First-principles data

Formula; Case; Theory; Remark; Quadrupole coupling C_Q of ¹⁷O [MHz]; Field-gradient asymmetry η
amorphous InGaZnO4 (cooled at 270 K/ps); "O atom (bonded to 1 In, 1 Ga and 1 Zn; 4.00 Å from the defect) at an O vacancy (charge +2; the missing O was bonded to 1 In and 2 Zn; nearest metals Zn at 1.9 Å, Zn at 2.3 Å, In at 2.4 Å, Zn at 3.3 Å and In at 3.3 Å)"; r²SCAN; "such values missed their lab check; a learned potential made the glass"; 6.36; 0.27